Al₄Te₂SeS in Pm, +0.5% biaxial strain in the (100) plane / DFT (LDA) / electron effective mass 0.57 m_e
InGaS₂, isolated sheet, +0.5% uniaxial strain along a shortest lattice vector / DFT-PBEsol / electron effective mass 0.24 m_e
ScF₃ (scandium(III) fluoride) in Pnma, on the lattice of YF3 / DFT-PBE / electron effective mass 6.23 m_e
ScAlN₂ in P4̄m2 / DFT-PBE / electron effective mass 0.64 m_e
Al₄PAsSb₂ in Cm, +2% biaxial strain in the (100) plane / PBE+D3(BJ) / electron effective mass 0.12 m_e
BaPbZr₂O₆ in Pmm2, +1.6% uniaxial strain along [001], other dimensions held / DFT-PBE / electron effective mass 0.69 m_e
PbZrO₃ (lead(II) zirconate) in P4mm, +3.6% biaxial strain in the (100) plane, other dimensions held / rVV10 / electron effective mass 0.36 m_e
Cd2SSe in P3m1, +2.25% biaxial strain in the (11-20) plane / DFT-PBE / electron effective mass 0.09 m_e
HfZrS₄, isolated sheet, -1% biaxial strain in its plane / DFT-PBEsol (remark: doubtful) / electron effective mass 0.42 m_e
cubic perovskite AlLaO₃, +1% uniaxial strain along [110] / DFT-r2SCAN / electron effective mass 0.55 m_e
Cd₄TeS₃ in P4̄3m, +2.4% uniaxial strain along [111] / DFT-PBEsol / electron effective mass 0.08 m_e
NaBiS₂ (sodium bismuth disulfide) in I4₁/amd / rVV10 / electron effective mass 0.15 m_e
Na₃Li₂F₅ in R3̄m, +4.5% uniaxial strain along [0001], other dimensions held / DFT-PBE / electron effective mass 0.67 m_e
Zr3Si3N8 in P31c / DFT-r2SCAN / electron effective mass 1.67 m_e
Al4PSb3 in Pmm2, +2% biaxial strain in the (001) plane / DFT-r2SCAN / electron effective mass 0.27 m_e
Ca3ZnO4 in R-3m / DFT-PBE / electron effective mass 0.46 m_e